First-principles data

MgAu2F8 (C2/m), O substituting for F (site 1 of 3), 1 in 24 / r2SCAN+D4 (remark: doubtful: it includes the strain energy of another functional's geometry) / substitution energy E_sub 2.90 eV
CuSbSnS4 (Imma), Pb incorporated on the Sb sublattice (Pb_Sb), 1 in 4 / DFT (LDA) (remark: doubtful: it includes the strain energy of another functional's geometry) / substitution energy E_sub -0.10 eV
HfGe5N8 (R-3m), P incorporated on the N sublattice (P_N) (next to 4 Ge), 1 in 16 / r2SCAN+D3(BJ) / substitution energy E_sub 2.18 eV
NaMgLaWO6 (C2/m), Rb incorporated on the Na sublattice (Rb_Na), 1 in 4 / DFT-HSE06 (remark: doubtful: it includes the strain energy of another functional's geometry) / substitution energy E_sub 0.43 eV
paramontroseite VO2, La incorporated on the vanadium sublattice (La_V), 1 in 8 / DFT-HSE06 (remark: doubtful: the cell isn't fully relaxed) / substitution energy E_sub -2.52 eV
α-GeSe (Pnma), Cd substituting for Ge, 1 in 16 / PET-OMAD-S (machine-learned potential) (remark: doubtful: it includes the strain energy of another functional's geometry) / substitution energy E_sub -0.02 eV
Mg2SiO4 (Cmc21), Re incorporated on the Si sublattice (Re_Si), 1 in 6 / DFT-r2SCAN (remark: doubtful) / substitution energy E_sub 4.81 eV
CoPdGe2Si2 (R3m), Sn incorporated on the Si sublattice (Sn_Si) (4-fold site), 1 in 8 / SevenNet-0 (machine-learned potential) / substitution energy E_sub 0.09 eV
Mg2ZnGa9 (P4/mmm), Cd incorporated on the Ga sublattice (Cd_Ga) (site 3 of 4), 1 in 18 / DFT-PBEsol / substitution energy E_sub 0.20 eV
InGa3Al4N8 (P3m1), Ge incorporated on the Al sublattice (Ge_Al) (site 4 of 4), 1 in 12 / MS0 (remark: doubtful: it includes the strain energy of another functional's geometry) / substitution energy E_sub 3.80 eV
RuIrCu2Al8 (P422), Zn incorporated on the Cu sublattice (Zn_Cu) (next to 8 Al and 2 Ru), 1 in 8 / DFT-HSE06 / substitution energy E_sub 0.54 eV
Ti5Ta3N4 (P4mm), Nb incorporated on the Ti sublattice (Nb_Ti) (site 1 of 5), 1 in 20 / PET-OMAD-S (machine-learned potential) (remark: doubtful: the cell isn't fully relaxed) / substitution energy E_sub 0.26 eV
GaAlSb2 (C222), Se incorporated on the Sb sublattice (Se_Sb), 1 in 16 / DFT-PBEsol / substitution energy E_sub -0.49 eV
Sc6P2S3O (P-1), Sb substituting for P, 1 in 6 / r2SCAN+SOC (remark: doubtful: it includes the strain energy of another functional's geometry) / substitution energy E_sub 2.49 eV
Zr6CuGa2 (P31m), Ge incorporated on the Ga sublattice (Ge_Ga), 1 in 12 / optPBE-vdW (remark: doubtful: it includes the strain energy of another functional's geometry) / substitution energy E_sub -0.66 eV
VCo3 (Pm-3m), Pb substituting for V, 1 in 8 / r2SCAN+SOC / substitution energy E_sub 3.25 eV
Al3AsSb2 (Pm), Zn incorporated on the Al sublattice (Zn_Al) (site 4 of 6), 1 in 12 / rSCAN (remark: doubtful: it includes the strain energy of another functional's geometry) / substitution energy E_sub 0.84 eV
rhombohedral Al4C3, Rh incorporated on the Al sublattice (Rh_Al) (4-fold site), 1 in 28 / DFT (LDA) (remark: doubtful: it includes the strain energy of another functional's geometry) / substitution energy E_sub 3.82 eV
wolframite-type GaTaO4 (P2/c), Sr substituting for Ta, 1 in 4 / DFT-r2SCAN / substitution energy E_sub 7.38 eV
Sc4NS (C2/m), C incorporated on the S sublattice (C_S), 1 in 6 / MACE-MPA-0 (machine-learned potential) / substitution energy E_sub 2.21 eV
SnGeSi10 (P3m1), Al incorporated on the Si sublattice (Al_Si) (site 9 of 10), 1 in 40 / rev-vdW-DF2 (remark: doubtful: it includes the strain energy of another functional's geometry) / substitution energy E_sub 0.12 eV
Ge8S3Se5 (Pm), As incorporated on the S sublattice (As_S) (site 2 of 3), 1 in 6 / PET-OMat-S (machine-learned potential) (remark: doubtful: it includes the strain energy of another functional's geometry) / substitution energy E_sub 1.19 eV
Sr5Al6 (P-6m2), Ba incorporated on the Sr sublattice (Ba_Sr) (14-fold site), 1 in 20 / DFT-HSE06 (remark: doubtful: it includes the strain energy of another functional's geometry) / substitution energy E_sub 0.03 eV
Ga7P2As2Sb3 (P1), Cd incorporated on the Ga sublattice (Cd_Ga) (next to 4 Sb), 1 in 14 / DFT-PBEsol / substitution energy E_sub 0.72 eV